Computed values

gaseous WF / PBE0-D3(BJ) / molecular dipole: 2.54 D / E(HOMO): -5.77 eV / theoretical H-L gap: 3.55 eV / ZPVE: 3.9 kJ mol⁻¹ / standard-state entropy at 298 K: 255 J/(mol K) / harmonic frequency of the mode with the highest IR intensity: 645 cm⁻¹
bare TiN(100), reaction [C5H7O2]* + Ru(EtCp)(dmpd) → dmpd* + [C5H7O2]Ru(EtCp)* (Ru(EtCp)(dmpd) = (2,4-dimethylpentadienyl)(ethylcyclopentadienyl)ruthenium) at a full inhibitor layer of acetylacetone (enol) (bound by Hacac → C5H7O2* + ½ H2; 3.4 per nm²), 1.78 nm² cell, gas at 10 Pa / transition-state theory on rev-vdW-DF2//r²SCAN+rVV10 (remark: not checked against measurements; from a constrained structure, not a true saddle; its electronic state is in doubt; with estimated vibrations) / log10[k(250 °C)/s⁻¹] for the adsorbed precursor state reacting: -51.1
diamond(111), with one H on each top C atom, loss peak (mostly the C-H stretch of CH bonded to three C) in the infrared difference spectrum (after less before, reacting groups only, field normal to the surface, 20 cm-1 line width) of the step C-H* + SiMe3(NMe2) → C-SiMe3* + HNMe2, 0.9 nm² cell / r²SCAN+rVV10 (remark: not checked against measurements; the product may have lower forms) / IR int. loss (normalized per cell, height-matched single line): 60 km/mol
InGaZnO₄ with an amorphous structure, O atom (bonded to 1 In, 1 Ga and 1 Zn; 3.56 Å from the defect) at an O vacancy (charge +2; the missing O was bonded to 1 Ga and 2 Zn; nearest metals Zn at 2.3 Å, Zn at 3.0 Å, Ga at 3.4 Å, Zn at 3.5 Å and Ga at 3.6 Å) / r2SCAN (remark: not checked against measurements; a learned potential made the glass; includes a lasting rearrangement of the glass; without the cell's charged background, about 0.2 eV higher per unit of positive charge; with the core hole its sign may differ) / initial-state O 1s core-level binding energy shift relative to the O average in the defect-free film: -0.02 eV / initial-state contribution to the O 1s binding energy shift, referenced to the same atom with no defect present: -0.04 eV
amorphous oxide with a metal composition of In:Ga:Zn = 2:3:1, Ga atom (with a share of the trapped electrons; neighbours O at 1.84, 1.87 and 2.29 Å; nearest metal Ga at 2.48 Å; 1.45 Å from the defect) at an O vacancy (charge 0; the missing O was bonded to 1 In and 2 Ga; nearest metals Ga at 1.4 Å, Ga at 1.7 Å, In at 2.3 Å, Ga at 3.5 Å and Zn at 3.6 Å) / LAK ΔSCF on r²SCAN geometries (remark: not checked against measurements; a learned potential made the glass) / E_B(Ga 2p) − ⟨E_B(Ga 2p, defect-free film)⟩: -0.05 eV
gas-phase reaction Ru(MeCp)(dmpd) + H2 → Ru(MeCp)H + Hdmpd, dmpd: 2,4-dimethylpentadienyl / r²SCAN-D4//PBE0-D3(BJ) (remark: not checked against measurements) / ΔH_rxn at 298 K: 278.9 kJ mol⁻¹
W (tungsten) (space group #229), freestanding (110) thin film (t = 4.04 nm), 18-monolayer film, J ∥ [001], 300 K / r2SCAN (remark: not checked against measurements) / ballistic-limit G/W: 47.8 G₀/nm / Sharvin conductance per unit cross section G_Sh/A: 0.918 ×10¹⁵ S/m² / specific ballistic conductance (G/A) divided by its bulk value: 1.05 / σ/σ_bulk (same constant τ): 0.959
wurtzite aluminum nitride (space group #186), Al-site vacancy (V_{Al}), charge -2, spin 1/2, about Cs symmetry, nucleus: Al with 4 N at 1.80 to 1.93 Å, 3.76 Å from the atom with the most spin, mean of 4 alike / HSE06 (remark: the isotropic part lacks core polarization) / isotropic hyperfine parameter a for ²⁷Al: -1.28 MHz / axial hyperfine coupling constant b of ²⁷Al with A∥ = a + 2b: 0.33 MHz
AlCl₃ adsorbed on the Mo(111) surface / RPBE//rev-vdW-DF2 (remark: the same calculation in rev-vdW-DF2 missed its lab check) / adsorption energy ΔE_ads (exothermic negative): -2.86 eV / formation energy referenced to solid Al and gas-phase HCl and H₂: -5.75 eV
Hf1 Mo2 (space group #194), r2SCAN-relaxed structure / LAK / ρλ along the a axis at constant λ: 14.8 ×10⁻¹⁶ Ω m² / c-axis ρ₀λ figure of merit in the constant-mean-free-path approximation: 17.1 ×10⁻¹⁶ Ω m² / ρ·λ (constant-MFP model, with ρ taken as 3/Tr σ): 15.5 ×10⁻¹⁶ Ω m²
monoclinic hafnium oxide, In-on-Hf substitution (In_{Hf}) / r²SCAN with HSE06 band edges + a polaron self-interaction correction (remark: a charge may not be stable; this method missed its lab check on levels) / ZPL of the conduction-band-to-defect transition (initial charge state 0): 4.83 eV / Franck-Condon shift d_FC for capture of an electron by a center of charge 0: 1.15 eV / average phonon energy for electron capture in charge state 0: 49 meV / lower limit on the Huang–Rhys factor for electron capture by a center of charge 0: 23.6 / classical barrier for nonradiative electron capture in the 0 charge state: 2.95 eV / photoluminescence linewidth at 300 K for recombination of a conduction-band electron with the defect in charge state 0: 0.65 eV
gas-phase dissociative ionization e⁻ + ZnMe2(OMe2) → ZnMe(OMe2)⁺ + CH3 + 2 e⁻ / PBE0-D3(BJ)//ωB97X-D3(BJ) (remark: not checked against measurements) / 0 K thermochemical threshold energy: 8.31 eV
gaseous RuF3, name: ruthenium trifluoride / CCSD(T)//ωB97X-D3(BJ) (remark: not checked against measurements) / ionization energy without geometry relaxation: 10.90 eV / vertical electron affinity: 2.55 eV / adiabatic electron affinity EA_ad: 3.11 eV / vertical electron detachment energy of the anion: 3.89 eV
two H at a single O vacancy site in amorphous In Zn oxide with In and Zn in the atomic ratio 1:3, Fermi level at the conduction-band minimum, relative to ½O₂ and ½H₂ / HISS (remark: a learned potential made the glass; not checked against measurements) / SD of E_form over sites (charge state +2): 0.40 eV / SD of E_form over sites (charge state 0): 0.32 eV
aqueous reaction HF + [B(OH)3(OSiH3)]⁻ → [BF(OH)3]⁻ + SiH3(OH), 1 M undissociated species in pure water, implicit solvent only / PBE0-D3(BJ)/SMD//B3LYP-D4 (remark: ωB97M-V favors borates' fluorination far too much, to judge by measurements; the continuum hydrates HF too weakly; continuum solvation is poor at so high a charge) / Gibbs free energy of reaction at 25 °C: -49.7 kJ mol⁻¹
the reaction Co(tmeda)* → Co(CH3N(CH2)CH2CH2N(CH3)CH3)* + H* on Al/Co-terminated CoAl(110), tmeda: tetramethylethylenediamine / rev-vdW-DF2 (remark: this method missed its lab check; the program warned about an electronic state) / activation energy from the adsorbed reactant: 0.91 eV
amorphous SiO2 with 4.1 OH per nm², reaction O-H* + Hf(OtBu)4 → O-Hf(OtBu)3* + tBuOH (Hf(OtBu)4 = tetrakis(tert-butoxo)hafnium) at a full inhibitor layer of bis(dimethylamino)dimethylsilane (bound by SiMe2(NMe2)2 + H* → SiC4H12N* + C2H7N; 2.1 per nm²), 1.45 nm² cell / r²SCAN+rVV10 (remark: one patch of a glass that a learned potential made; the slab has a lower form) / q_Bader of the reacting H atom at the transition state: 0.66 e / q_Bader of the reacting Hf atom at the transition state: 2.66 e
C49 HfSi2 (space group Cmcm) / r²SCAN+SOC (remark: not checked against measurements) / total EPC strength λ: 0.260 / λ_tr (∥ a): 0.260 / transport electron-phonon coupling constant λ_tr along b: 0.260 / transport EPC constant λ_tr (c axis): 0.253 / logarithmically averaged phonon energy ħω_log: 23.8 meV
polar o-Hf₀.₅Zr₀.₅O₂ with 6.25% of the cations replaced by Ti, ε = -1% (biaxial), (111) film, Hf₁₅Zr₁₅Ti₂O₆₄ SQS supercell, uniform P reversal along the tetragonal-mediated path / r²SCAN+rVV10 / volume per cation site (TS): 33.14 Å^3 / theoretical bandgap (at the transition state): 3.48 eV
Ca-Ti co-doped wurtzite AlN with 16.7% Ca and 16.7% Ti on the cation sites, stress-free, Al₃₂Ca₈Ti₈N₄₈ SQS supercell, one configuration / PBEsol / ε_11^S (static, ⊥ c): 10.84 / ε_zz (static, z ∥ c) at constant strain: 13.55
the aqueous cleavage of the Ga-N bond of GaCl2(H2O)-NH2 (a cluster model of GaN) by water, 3 further explicit waters, in pure water, hydrolysis / ωB97M-V/SMD//B3LYP-D4 (remark: this method missed its lab check; the metal has fewer neighbors than in many solids, so may react far more easily than its film; the metal may hold too few waters; ωB97M-V's barriers on metals are below measured ones) / Gibbs free energy of activation ΔG‡ at 25 °C for the greatest climb from the reactants or any previously reached minimum: 49.3 kJ mol⁻¹ / log10 of the per-bond transition state theory rate in s⁻¹ at 25 °C in pure H2O: 4.2
anatase-based superlattice with TiO₂ and SiO₂ layers parallel to the (001) plane, 2 and 2 cation planes in turn, stress-free, space group P21/m, the ideal anatase cell's axes a ≤ b, single domain at 0 K and fixed strain / LDA (remark: the same calculation in r2SCAN+rVV10 missed its lab check) / effective dielectric permittivity across the layers for a field swing of ±1 MV/cm: 10.6 / out-of-plane ΔP at E = 1 MV/cm: 0.85 μC/cm2 / capacitive energy density with an electric field of 1 MV/cm across the layers: 0.42 J/cm³
bare Si(100), with buckled dimers (p(2×2)), etch step CH2F2(g) → CH2F (on 1 Si) + F (on 1 Si) (CH2F2 breaking its C-F bond), 1.18 nm² cell / transition-state theory on r²SCAN+rVV10 (remark: not checked against measurements) / log10 reaction rate (s⁻¹ per free site, from gas, 1 Torr, 25 °C): 3.3 / log10 reaction rate (s⁻¹ per free site, from gas, 1 Torr, 250 °C): 2.8 / log10 reaction rate (s⁻¹ per free site, from gas, 1 Torr, 600 °C): 2.8 / log₁₀ of the surface reaction rate constant k (s⁻¹) from the adsorbed state at 25 °C: 9.7 / log₁₀ of the surface reaction rate constant k (s⁻¹) from the adsorbed state at 250 °C: 10.8 / log₁₀ of the surface reaction rate constant k (s⁻¹) from the adsorbed state at 600 °C: 11.5
atomic Cl/GaP(110), clean surface, adsorbate density 0.80 nm^-2 / HSE06-D3//r²SCAN+rVV10 (remark: the same calculation in r2SCAN+rVV10 missed its lab check) / adsorbate binding energy E_b (more negative = stronger binding): -2.51 eV / E_ad referenced to 0.5 Cl₂: -1.20 eV